Computed values

Formula, Case, Theory, Remark, Result
amorphous SiO2 with 4.1 OH per nm², "reaction O-H* + MoF6 → O-MoF5* + HF at a full inhibitor layer of bis(dimethylamino)dimethylsilane (bound by SiMe2(NMe2)2 + H* → SiC4H12N* + C2H7N; 2.1 per nm²), 1.45 nm² cell, gas at 10 Pa", transition-state theory on HSE06-D3(BJ)//r²SCAN+rVV10, not checked against measurements; its electronic state is in doubt; one patch of a glass that a learned potential made; the slab has a lower form; with estimated vibrations, "log10 of the net rate per site in s⁻¹ at 250 °C, ignoring competing reactions -10.7; log10 of the net rate per site in s⁻¹ at 400 °C, ignoring competing reactions -8.5; log10 of the net rate per site in s⁻¹ at 550 °C, ignoring competing reactions -7.0"
amorphous Si3N4 with 4.3×10¹⁴ cm⁻² NH2 and 4.3×10¹⁴ cm⁻² NH, "reaction N-H* + HfCp(NMe2)3 → N-Hf(C5H5)(NMe2)2* + HNMe2 (HfCp(NMe2)3 = (cyclopentadienyl)tris(dimethylamido)hafnium) at a full inhibitor layer of acetylacetone (enol) (bound by Hacac + NH2* → C5H7O2* + NH3; 3.4 per nm²), 1.16 nm² periodic slab, gas held at 10 Pa", transition-state theory on HSE06-D3(BJ)//r²SCAN+rVV10, "not checked against measurements; from a constrained structure, not a true saddle; its edge-sharing tetrahedra may be unusually reactive; one patch of a glass that a learned potential made; the final products' energy is unknown; the slab has a lower form; with estimated vibrations", "log10 of the net rate per site in s⁻¹ at 150 °C, ignoring competing reactions -94.2; log10 of the net rate per site in s⁻¹ at 250 °C, ignoring competing reactions -77.0; log10 of the net rate per site in s⁻¹ at 350 °C, ignoring competing reactions -65.3"
amorphous HfO2 with 6.7 OH per nm², "reaction O-H* + Hf(MeCp)2Me2 → O-Hf(MeCp)Me2* + MeCpH (Hf(MeCp)2Me2 = dimethylbis(methylcyclopentadienyl)hafnium) at a full inhibitor layer of acetic acid (bound by AcOH + OH* → C2H3O2* + H2O; 6.7 per nm²), less one molecule per cell,, 1.19 nm² cell, gas at 10 Pa", transition-state theory on rev-vdW-DF2//r²SCAN+rVV10, "not checked against measurements; a higher saddle may lie on the way; a surface atom is drawn up, over an unknown barrier; from a constrained structure, not a true saddle; one patch of a glass that a learned potential made; the true top may be higher; with estimated vibrations", "log10 of the net rate per site in s⁻¹ at 150 °C, ignoring competing reactions -23.4; log10 of the net rate per site in s⁻¹ at 250 °C, ignoring competing reactions -19.5; log10 of the net rate per site in s⁻¹ at 350 °C, ignoring competing reactions -16.7"
clean (0001) facet of Ru, "reaction [C5HF6O2]* + Hf(NMe2)4 → NMe2* + [C5HF6O2]Hf(NMe2)3* (Hf(NMe2)4 = tetrakis(dimethylamido)hafnium) at a full inhibitor layer of hexafluoroacetylacetone (enol) (bound by Hhfac → C5HO2F6* + ½ H2; 2.5 per nm²), 1.57 nm² periodic slab, gas held at 10 Pa", transition-state theory on r²SCAN+rVV10, "not checked against measurements; from a constrained structure, not a true saddle; the final products' energy is unknown; with estimated vibrations", "log10 of the net rate per site in s⁻¹ at 150 °C, ignoring competing reactions -31.4; log10 of the net rate per site in s⁻¹ at 250 °C, ignoring competing reactions -26.7; log10 of the net rate per site in s⁻¹ at 350 °C, ignoring competing reactions -23.4"
amorphous Al2O3 with 7.2 OH nm⁻² after the reaction O-H* + WCl5 → O-WCl4* + HCl, "reaction WCl4* + H2 → WHCl3* + HCl, 1.11 nm² periodic slab, gas held at 10 Pa", transition-state theory on r²SCAN+rVV10, not checked against measurements; one patch of a glass that a learned potential made; the precursor's own reaction is doubtful; the slab has a lower form, "log10 of the net rate per site in s⁻¹ at 150 °C, ignoring competing reactions -10.0; log10 of the net rate per site in s⁻¹ at 250 °C, ignoring competing reactions -7.6; log10 of the net rate per site in s⁻¹ at 350 °C, ignoring competing reactions -6.0; log10 of the net rate per site in s⁻¹ at 450 °C, ignoring competing reactions -4.8"